First-principles data

* NbAgIn2 in P4/mmm, Li substituting for Ag, 1 in 8: HISS near-Fermi-level density of states (DOS, window half-width ≈ 0.4 eV) 0.211 states/eV per atom
* RbBa2TaO5 (100) in #71, t_film = 6.1 Å: PBEsol valence band maximum below the vacuum level 3.47 eV
* YZrBi (100) in #139, t_film = 4.3 Å: r2SCAN+SOC (remark: doubtful: it includes the strain energy of another functional's geometry) surface energy γ 1.27 J/m2
* K2Sn3Te5 (100) in #12, t_film = 13.6 Å: HSE06 valence band maximum below the vacuum level 4.04 eV
* FeNi5Pt in #44: r2SCAN (remark: doubtful: it includes the strain energy of another functional's geometry) mixing energy relative to FeNi6 and FePt6 in the Immm structure -16.54 meV per atom
* NaTl2MnCl6 in #87, point defect V_Cl^{0} (next to 1 Mn), 30-atom supercell, elemental reference states: HSE06 (remark: doubtful: it includes the strain energy of another functional's geometry) E_form 0.52 eV
* InGa4AsSb4 (100) in #44, t_film = 8.7 Å: PET-MAD-S 1.6 (machine-learned potential) surface energy γ 0.55 J/m2
* KTlPb2Br6 in #146: LDA calculated width of the largest electronic gap close to EF 2.350 eV, calculated ε(lowest unoccupied) − ε(highest occupied) 2.350 eV
* Pd5Te2 (001) in #12, t_film = 11.8 Å: r2SCAN (remark: doubtful: a label or description may not fit the structure that was computed) near-Fermi-level density of states (DOS, window half-width ≈ 0.2 eV) 0.573 states/eV per atom
* MgNi3 (0001) in #194, t_film = 8.2 Å: LDA vacuum work function 4.68 eV
* LaPtBN (100) in #129, t_film = 5.7 Å: r2SCAN+SOC calculated bandgap energy 0.00 eV [lab value: bulk LaPtBN (P4/nmm): band gap = 0 eV (a metal, no gap)]
* americium(III) oxychloride (AmOCl) in #129, (100)-oriented surface, t_film = 5.9 Å: r2SCAN (remark: doubtful) vacuum work function 3.86 eV
* Cu4ZrSnS6 in #8: OFR2 (remark: doubtful: it includes the strain energy of another functional's geometry) mixing energy relative to Cu2SnS3 and Cu2ZrS3 in the Imm2 structure 55.11 meV per atom
* MgY2Cu2 in P4/mbm: r2SCAN near-Fermi-level density of states (DOS, window half-width ≈ 0.4 eV) 0.831 states/eV per atom
* Ca2PbBr6 in #12, ultrathin sheet, 2 layers thick: rVV10 hole effective mass (harmonic mean over directions) 2.517 m0
* Ta2WSe4Te2 in #156, point defect V_Se^{0} (site 3 of 4), 36-atom supercell, elemental reference states: SevenNet-l3i5 (machine-learned potential) (remark: doubtful: it includes the strain energy of another functional's geometry) E_form 2.43 eV